Within rev-vdW-DF2, the band of the bend of OH bonded to Si (the lower in wavenumber of 2 such; 3 modes per cell) at the reacting site after the step O-H* + SiPh(OMe)3 → O-SiPh(OMe)2* + MeOH on SiO₂(101) (α-cristobalite, 4.9 single silanols/nm²) (1.6 nm² surface cell) (remark: such values missed their lab check in r2SCAN+rVV10; the product may have lower forms) is found to have an intensity-weighted average harmonic wavenumber of 912 cm-1.

Within r2SCAN+rVV10, the band of the scissor of NH2 bonded to two Si (one mode per cell) at the reacting site after the step N-MoF5* + NH3 → N-MoF4(NH2)* + HF (earlier: MoF6 binds at N-H and loses F as HF; one surface proton had also moved) on β-Si3N4(0001) with 6.0 NH2 and 6.0 NH per nm² (1.5 nm² cell) (remark: such values missed their lab check in r2SCAN+rVV10; the product may have lower forms) is found to have a harmonic frequency of 1575 cm-1 and a harmonic frequency ω of the deuterated analog (D for H) of 1148 cm-1.

Within rev-vdW-DF2, the band of the symmetric N-H stretch of NH2 bonded to Ge (one mode per cell) at the reacting site after the step NH3(g) → NH2* + H* (at the two atoms of one dimer (bare Ge and bare Ge)) on otherwise H-covered Si(001)-2×1 (2.4 nm² cell) (remark: the product may have lower forms) is found to have a harmonic frequency of 3367 cm-1.

Within HSE06 at r2SCAN's lattice, the Ta-H pair (Ta_Hf–Hᵢ) in monoclinic HfO₂ in P2₁/c, No. 14 (charge 0, C1 symmetry, local vibrational mode: the highest of 3, mainly a stretch of Ta-H) is found to have a harmonic vibrational frequency of 1953 cm-1.

The C-C pair (C_Si–Cᵢ) in 4H-SiC (4H polytype, charge +2, Cs symmetry, local vibrational mode: the 2nd highest of 5) was studied in DFT-r2SCAN, where its harmonic vibrational frequency equals 1160 cm-1 and its harmonic frequency with both ¹²C atoms of the defect replaced by ¹³C equals 1135 cm-1.

The C-H pair (C_Ge–Hᵢ) in Ge (at the measured lattice, charge -1, C3v symmetry, local vibrational mode: the 2nd highest of 4, a bend or wag of H across its bond to C, 2-fold degenerate) was studied in DFT-PBEsol, where its harmonic mode frequency ω (64-site supercell, Brillouin zone sampled at one point) equals 1001 cm-1.